Compound; Space group; System; Theory; Result
LaPdAg2; Cmcm; -; r²SCAN; product of resistivity and electron mean free path along the least favourable axis 42.7 ×10⁻¹⁶ Ω m²
HfZrNi₂Pd₂In₂; P4̄m2, no. 115; -; r²SCAN; "400–700 nm absorption cross section per volume of a sphere in water in the small-particle limit 16 μm²/μm³; 700–1350 nm absorption cross section per volume of a sphere in water in the small-particle limit 8.1 μm²/μm³"
RbNaSnO₃; C2/c, no. 15; -; r²SCAN; "mean net atomic charge of Rb from Bader analysis 0.83 e; mean net atomic charge of Na from Bader analysis 0.88 e; mean net atomic charge of Sn from Bader analysis 2.38 e; mean net atomic charge of O from Bader analysis -1.36 e"
Hf₂SbTe₂; R3̄m, no. 166; 121Sb Mössbauer effect; r2SCAN+rVV10; "Sb isomer shift δ (vs. InSb) 1.90 mm/s; eQV_zz(Sb) 1.23 mm/s; EFG V_zz (Sb) -2.80 ×10²¹ V/m²; asymmetry parameter η of the Sb EFG tensor 0.00"
ordered Mg₁.₅Zn₃.₅Pd; R3̄m, no. 166; -; r²SCAN; "4d orbital population per Pd atom (occupied states) 9.6; palladium 4d band centre (filled states only, Fermi level at zero) -3.11 eV; 3d orbital population per Zn atom (occupied states) 10; zinc 3d band centre (filled states only, Fermi level at zero) -7.69 eV"
La₂FeAlO₆; R3̄, no. 148; -; r2SCAN+U; V/N 11.6 Å³ per atom
Ti₃MoB₄; Pm, no. 6; -; r²SCAN; product of resistivity and electron mean free path along the least favourable axis 27.4 ×10⁻¹⁶ Ω m²
Sr₂InIrO₆ double perovskite; -; -; r2SCAN shifted to the HSE06 gap; "theoretical blueshift of the absorption onset from the bandgap 0.07 eV; direct optical absorption onset E_onset at 10 μm⁻¹ 1.61 eV; direct absorption coefficient at 589 nm 14 per μm; theoretical maximum power conversion efficiency of a 0.5 μm thick solar cell from direct absorption 27.8 %"